First-principles data

monoclinic ZrO2, Ga dopant on a Zr site (Ga_Zr), charge +2, spin 3/2, about C1 symmetry, nucleus: Zr with 7 O at 2.02 to 2.29 Å, 2.29 Å from the atom with the most spin / r2SCAN on HSE06 geometries (remark: a lower, rearranged state exists) / CQ(⁹¹Zr): -44.4 MHz / Voronoi spin population of the atom: -0.024 electrons